Simulation summary

According to transition-state theory on optB88-vdW//r2SCAN+rVV10, tricarbonyl(trimethylenemethane)ruthenium adsorbed on a full inhibitor layer of butylphosphonic acid (bound by BuPO3H2 + OH* → PC4H10O3* + H2O; 3.3 per nm²) on amorphous HfO2 with 6.7 OH per 100 Å² of surface (supercell area of 1.19 nm²) (remark: not checked against measurements; one patch of a glass that a learned potential made; with estimated vibrations) has a Arrhenius activation energy of molecular desorption (250 °C) of 0.65 eV, a log10 of the rate constant of molecular desorption in s⁻¹ (150 °C) of 9.7, a log10 of the rate constant of molecular desorption in s⁻¹ (250 °C) of 11.3 and a log10 of the rate constant of molecular desorption in s⁻¹ (350 °C) of 12.3.
At the transition-state theory on HSE06-D3(BJ)//r2SCAN+rVV10 level, tris(acetylacetonato)ruthenium adsorbed on a full inhibitor layer of acetic acid (bound by AcOH + OH* → C2H3O2* + H2O; 0.7 per nm²) on methylated amorphous SiO2 (a model of SiOCH), with 2.8 Si-CH3 and 1.4 OH per nm² (1.45 nm² cell) (remark: not checked against measurements; crowded by its periodic images; one patch of a glass that a learned potential made; the slab may have a lower form; with estimated vibrations) shows a Arrhenius activation energy of molecular desorption (250 °C) of 1.07 eV, a log10 of the rate constant of molecular desorption in s⁻¹ (150 °C) of 6.5, a log10 of the rate constant of molecular desorption in s⁻¹ (250 °C) of 9.0 and a log10 of the rate constant of molecular desorption in s⁻¹ (350 °C) of 10.6.
According to transition-state theory on optB88-vdW//r2SCAN+rVV10, bis(ethylcyclopentadienyl)ruthenium adsorbed on clean TiN(100) (supercell area of 1.16 nm²) (remark: not checked against measurements; its electronic state is in doubt) has a Arrhenius activation energy of molecular desorption (250 °C) of 1.01 eV, a log10 of the rate constant of molecular desorption in s⁻¹ (150 °C) of 5.8, a log10 of the rate constant of molecular desorption in s⁻¹ (250 °C) of 8.2, a log10 of the rate constant of molecular desorption in s⁻¹ (350 °C) of 9.7 and a log10 of the rate constant of molecular desorption in s⁻¹ (450 °C) of 10.8.
At the transition-state theory on optB88-vdW//r2SCAN+rVV10 level, (1,3-cyclohexadiene)(p-cymene)ruthenium adsorbed on amorphous Si3N4, surface groups: 4.3 NH2/nm² + 4.3 NH/nm² (supercell area of 1.16 nm²) (remark: not checked against measurements; one patch of a glass that a learned potential made; the slab has a lower form) shows a Arrhenius activation energy of molecular desorption (250 °C) of 1.09 eV, a log10 of the rate constant of molecular desorption in s⁻¹ (150 °C) of 5.3, a log10 of the rate constant of molecular desorption in s⁻¹ (250 °C) of 7.8, a log10 of the rate constant of molecular desorption in s⁻¹ (350 °C) of 9.5 and a log10 of the rate constant of molecular desorption in s⁻¹ (450 °C) of 10.7.
According to transition-state theory on rev-vdW-DF2//r2SCAN+rVV10, trimethylaluminium adsorbed on a full inhibitor layer of aniline (bound by aniline + OH* → C6H6N* + H2O; 4.5 per nm²), less one molecule per cell, on amorphous Al2O3 with 7.2 OH per nm² (1.11 nm² cell) (remark: not checked against measurements; one patch of a glass that a learned potential made; the slab has a lower form; with estimated vibrations) has a Arrhenius activation energy of molecular desorption (250 °C) of 0.73 eV, a log10 of the rate constant of molecular desorption in s⁻¹ (150 °C) of 7.1, a log10 of the rate constant of molecular desorption in s⁻¹ (250 °C) of 8.8 and a log10 of the rate constant of molecular desorption in s⁻¹ (350 °C) of 9.9.
According to transition-state theory on optB88-vdW//r2SCAN+rVV10, HfI4 adsorbed on a full inhibitor layer of trimethoxy(propyl)silane (bound by Si(nPr)(OMe)3 → SiC5H13O2* + CH2O* + ½ H2; 2.0 per nm²), less one molecule per cell, on clean (110) surface of tungsten (supercell area of 1.48 nm²) (remark: not checked against measurements; its electronic state is in doubt; the reference layer relaxed to a lower form; with estimated vibrations) has a Arrhenius activation energy of molecular desorption (250 °C) of 3.90 eV, a log10 of the rate constant of molecular desorption in s⁻¹ (150 °C) of -27.7, a log10 of the rate constant of molecular desorption in s⁻¹ (250 °C) of -18.8 and a log10 of the rate constant of molecular desorption in s⁻¹ (350 °C) of -12.7.
According to transition-state theory on rev-vdW-DF2//r2SCAN+rVV10, tetrakis(dimethylamido)hafnium adsorbed on a full inhibitor layer of benzenethiol (bound by PhSH → C6H5* + S* + ½ H2; 1.9 per nm²) on clean (0001) surface of ruthenium (supercell area of 1.57 nm²) (remark: not checked against measurements; with estimated vibrations) has a Arrhenius activation energy of molecular desorption (250 °C) of 0.63 eV, a log10 of the rate constant of molecular desorption in s⁻¹ (150 °C) of 11.5 and a log10 of the rate constant of molecular desorption in s⁻¹ (250 °C) of 13.0.
According to transition-state theory on optB88-vdW//r2SCAN+rVV10, butanethiol adsorbed on hydroxylated rutile SnO2(110), with 4.7 terminal OH and 4.7 bridging OH per nm² (supercell area of 1.29 nm²) (remark: not checked against measurements; sensitive to the slab's thickness) has a Arrhenius activation energy of molecular desorption (250 °C) of 0.69 eV, a log10 of the rate constant of molecular desorption in s⁻¹ (150 °C) of 8.9, a log10 of the rate constant of molecular desorption in s⁻¹ (250 °C) of 10.5, a log10 of the rate constant of molecular desorption in s⁻¹ (350 °C) of 11.6 and a log10 of the rate constant of molecular desorption in s⁻¹ (450 °C) of 12.3.
At the transition-state theory on optB88-vdW//r2SCAN+rVV10 level, MoOCl4 adsorbed on a full inhibitor layer of butanal (bound by butanal → C4H7O* + ½ H2; 5.9 per nm²) on clean (110) surface of molybdenum (supercell area of 1.54 nm²) (remark: not checked against measurements; each molecule is taken to wait as the bound ion; the adsorbed precursor is ionized, so this holds only at about one per cell; with estimated vibrations) shows a Arrhenius activation energy of molecular desorption (400 °C) of 1.76 eV, a log10 of the rate constant of molecular desorption in s⁻¹ (250 °C) of -0.5, a log10 of the rate constant of molecular desorption in s⁻¹ (400 °C) of 3.4 and a log10 of the rate constant of molecular desorption in s⁻¹ (550 °C) of 5.8.
According to transition-state theory on optB88-vdW//r2SCAN+rVV10, MoCl5 adsorbed on a full inhibitor layer of 3-hexyne (bound by hexyne → C6H9* + ½ H2; 2.7 per nm²), less one molecule per cell, on clean (111) surface of copper (supercell area of 1.48 nm²) (remark: not checked against measurements; the inhibitors move aside, over an unknown barrier; with estimated vibrations) has a Arrhenius activation energy of molecular desorption (400 °C) of 2.66 eV, a log10 of the rate constant of molecular desorption in s⁻¹ (250 °C) of -7.9, a log10 of the rate constant of molecular desorption in s⁻¹ (400 °C) of -2.2 and a log10 of the rate constant of molecular desorption in s⁻¹ (550 °C) of 1.4.